{"formula": "Co3Ni", "sg": "P-6m2", "case": "at 4 GPa", "xc": "DFT (PBEsol)", "remark": "doubtful: differences from other cells or methods may come from unequal k-meshes, smearings or other settings", "magnetocrystalline anisotropy per atom (positive favours an easy axis over an easy plane) [meV/atom]": 0.009, "MCA energy density (+ easy axis, − easy plane) [MJ/m³]": 0.134}
{"formula": "Pd5Co", "sg": "No. 187", "case": "under biaxial strain of -0.8% in the (0001) plane", "xc": "DFT (PBEsol)", "remark": "doubtful", "magnetocrystalline anisotropy per atom (positive favours an easy axis over an easy plane) [meV/atom]": 0.041, "MCA energy density (+ easy axis, − easy plane) [MJ/m³]": 0.475}
{"formula": "Ni4PtPd2Mn", "sg": "No. 123", "xc": "DFT (PBEsol)", "remark": "doubtful", "magnetocrystalline anisotropy per atom (positive favours an easy axis over an easy plane) [meV/atom]": -0.162, "MCA energy density (+ easy axis, − easy plane) [MJ/m³]": -2.090}
{"formula": "Al4Pt2Mn", "sg": "No. 166", "xc": "DFT (PBEsol)", "remark": "doubtful", "magnetocrystalline anisotropy per atom (positive favours an easy axis over an easy plane) [meV/atom]": -0.265, "MCA energy density (+ easy axis, − easy plane) [MJ/m³]": -2.868}